Formula & System & Theory & Remark & Result \\
\hline
NH adlayer/MoSi2(10-11) (hexagonal phase, Si-terminated) & slab cell with a surface area of 1.07 nm² & rev-vdW-DF2 & the surface itself rearranges & work function (13.1 per nm²) 3.10 eV; mean Bader charge per adsorbate (13.1 per nm²) -1.44 e; work function (15.9 per nm²) 3.12 eV; mean Bader charge per adsorbate (15.9 per nm²) -1.45 e \\
coherent epitaxial Zn film on Pd(100) & θ = 1 ML & r²SCAN+rVV10 & the slab's magnetism may be an artefact & work function 3.91 eV; shortest distance from the first layer to substrate Pd 2.53 Å; Bader charge per atom of the first layer 0.29 e; magnitude of the top layer's Hirshfeld spin moment per atom 0.00 μB \\
adlayer of iPr-amd on Co/Si-terminated CoSi2(110) & 1.62 nm² cell, iPr-amd: N,N'-diisopropylacetamidinate & rev-vdW-DF2 & - & work function (0.6 per nm²) 4.16 eV; mean Bader charge per adsorbate (0.6 per nm²) -0.66 e; work function (1.2 per nm²) 3.58 eV; mean Bader charge per adsorbate (1.2 per nm²) -0.71 e; work function (1.9 per nm²) 3.16 eV; mean Bader charge per adsorbate (1.9 per nm²) -1.01 e \\
adlayer of MeCp on Al/Sc-terminated Al3Sc(111) & slab cell with a surface area of 2.03 nm² & rev-vdW-DF2 & - & work function (2.0 per nm²) 3.78 eV; mean Bader charge per adsorbate (2.0 per nm²) -0.62 e \\
PF3 overlayer on Ru(0001) & slab cell with a surface area of 1.02 nm² & rev-vdW-DF2 & - & work function (3.9 per nm²) 5.73 eV; mean Bader charge per adsorbate (3.9 per nm²) -0.05 e; work function (4.9 per nm²) 5.75 eV; mean Bader charge per adsorbate (4.9 per nm²) -0.07 e; work function (5.9 per nm²) 5.73 eV; mean Bader charge per adsorbate (5.9 per nm²) -0.06 e \\
initially clean Ag(100) after adsorption of 3.0 Cl atoms per nm² & 1.33 nm² slab cell & rev-vdW-DF2//r²SCAN+rVV10 & r2SCAN+rVV10 missed its lab check on level shifts & work function 5.38 eV; change in work function from the unmodified surface 0.85 eV \\
C(ads) layer on Ni/Si-terminated NiSi(010) (unit cell with b < a < c) & slab cell with a surface area of 1.16 nm² & rev-vdW-DF2 & the surface itself rearranges & work function (8.7 per nm²) 4.97 eV; mean Bader charge per adsorbate (8.7 per nm²) -1.84 e; work function (10.4 per nm²) 5.08 eV; mean Bader charge per adsorbate (10.4 per nm²) -1.84 e; work function (11.3 per nm²) 5.06 eV; mean Bader charge per adsorbate (11.3 per nm²) -1.77 e \\
C2H5 overlayer on Ni(111) & slab cell with a surface area of 0.85 nm² & rev-vdW-DF2 & a forced packing, past saturation & work function (9.4 per nm²) 3.74 eV; mean Bader charge per adsorbate (9.4 per nm²) -0.25 e; work function (10.6 per nm²) 3.77 eV; mean Bader charge per adsorbate (10.6 per nm²) -0.24 e \\